Simulation summary

## YInSe<sub>2</sub> [R3m, rhombohedral]
SevenNet-l3i5 (machine-learned potential) results
elastic constant C44: 7.42 GPa
Poisson's ratio (Hill average): 0.339
longitudinal speed of sound in a polycrystal: 2.985 km/s
transverse speed of sound in a polycrystal: 1.473 km/s
elastic Debye temperature: 158.8 K

## Y<sub>2</sub>Tl<sub>2</sub>SSe<sub>3</sub> [P3m1, trigonal]
PET-OMAD-S (machine-learned potential) results
elastic constant C44: 22.45 GPa
Poisson's ratio (Hill average): 0.281
longitudinal speed of sound in a polycrystal: 3.354 km/s
transverse speed of sound in a polycrystal: 1.851 km/s
elastic Debye temperature: 204.6 K

## MnAl<sub>5</sub> [P-62m, hexagonal]
PBEsol results
elastic constant C44: 64.63 GPa
Poisson's ratio (Hill average): 0.274
longitudinal speed of sound in a polycrystal: 7.450 km/s
transverse speed of sound in a polycrystal: 4.158 km/s
elastic Debye temperature: 570.2 K

## MgZrAuZn [F-43m]
PBEsol+SOC results
elastic constant C44: 67.35 GPa
Poisson's ratio (Hill average): 0.327
longitudinal speed of sound in a polycrystal: 4.406 km/s
transverse speed of sound in a polycrystal: 2.235 km/s
elastic Debye temperature: 286.3 K

## In<sub>2</sub>AlP<sub>2</sub>As [P3m1, trigonal]
GFN1-xTB (tight binding) results
elastic constant C44: 18.53 GPa
Poisson's ratio (Hill average): 0.349
Vickers hardness (empirical estimate): 3.255 GPa
longitudinal speed of sound in a polycrystal: 4.575 km/s
transverse speed of sound in a polycrystal: 2.204 km/s
elastic Debye temperature: 253.8 K

## Cs<sub>2</sub>MnCl<sub>5</sub>Br [I4mm, tetragonal]
MACE-MPA-0 (machine-learned potential) results
elastic constant C44: 4.61 GPa
Poisson's ratio (Hill average): 0.183
longitudinal speed of sound in a polycrystal: 2.019 km/s
transverse speed of sound in a polycrystal: 1.258 km/s
elastic Debye temperature: 127.5 K

## TaZr<sub>2</sub> [P6/mmm, hexagonal]
SevenNet-0 (machine-learned potential) results
elastic constant C44: 7.29 GPa
Poisson's ratio (Hill average): 0.434
longitudinal speed of sound in a polycrystal: 3.714 km/s
transverse speed of sound in a polycrystal: 1.267 km/s
elastic Debye temperature: 155.5 K

## RuPdGa<sub>2</sub> [Fm-3m, cubic]
HISS results
elastic constant C44: 85.22 GPa
Poisson's ratio (Hill average): 0.344
longitudinal speed of sound in a polycrystal: 5.353 km/s
transverse speed of sound in a polycrystal: 2.610 km/s
elastic Debye temperature: 365.4 K

## ZrTa<sub>2</sub>GaC<sub>2</sub> [P6<sub>3</sub>mc, hexagonal]
MACE-MPA-0 (machine-learned potential) results
elastic constant C44: 125.0 GPa
Poisson's ratio (Hill average): 0.258
longitudinal speed of sound in a polycrystal: 5.641 km/s
transverse speed of sound in a polycrystal: 3.220 km/s
elastic Debye temperature: 443.7 K

## Hf<sub>3</sub>Ru<sub>2</sub>Ni [P4/mmm, tetragonal]
SevenNet-l3i5 (machine-learned potential) results
elastic constant C44: 26.82 GPa
Poisson's ratio (Hill average): 0.412
longitudinal speed of sound in a polycrystal: 4.178 km/s
transverse speed of sound in a polycrystal: 1.613 km/s
elastic Debye temperature: 211.9 K

## Ta<sub>2</sub>PtAl<sub>3</sub> [P3m1, trigonal]
SevenNet-0 (machine-learned potential) results
remark: doubtful: it relaxed to a cell whose proportions differ from the given one's by over 8%
elastic constant C44: 18.01 GPa
Poisson's ratio (Hill average): 0.468

## Mg<sub>5</sub>InSi [P4/mmm, tetragonal]
SevenNet-0 (machine-learned potential) results
elastic constant C44: 9.96 GPa
Poisson's ratio (Hill average): 0.363
longitudinal speed of sound in a polycrystal: 4.544 km/s
transverse speed of sound in a polycrystal: 2.104 km/s
elastic Debye temperature: 250.2 K